DFT results

Y6Ru4ZnCd (P4/mmm), (1+1) SL by PBEsol (remark: doubtful: differences from other cells or methods may come from unequal k-meshes, smearings or other settings) -> density of states within about 0.4 eV of the Fermi level 0.628 states/eV per atom
Ti2TaNbBi2 (P4mm), (1+1) SL by rev-vdW-DF2 (remark: doubtful: the average over energy may be far from the value at the Fermi level itself, and can even change the other way) -> density of states within about 0.4 eV of the Fermi level 0.733 states/eV per atom
Li4ReWS6 (R32), (2+2) SL by r2SCAN -> density of states within about 0.4 eV of the Fermi level 0.450 states/eV per atom
Hf2Zr2C2SeS (P-6m2), (1+1) SL by N12 -> density of states within about 0.4 eV of the Fermi level 0.208 states/eV per atom
Ti2AgAu (Pmm2), 1 + 1 superlattice by LDA -> density of states within about 0.4 eV of the Fermi level 1.284 states/eV per atom, spin polarisation near the Fermi level 2.62 %
IrGa (Pnma) by PBEsol -> density of states within about 0.4 eV of the Fermi level 0.490 states/eV per atom
TaMoVCrC2 (Pm), 2 + 2 superlattice by HSE06 (remark: doubtful: differences from other cells or methods may come from unequal k-meshes, smearings or other settings) -> density of states within about 0.4 eV of the Fermi level 0.429 states/eV per atom
InSb2 (P6/mmm) by PBEsol -> density of states within about 0.4 eV of the Fermi level 0.506 states/eV per atom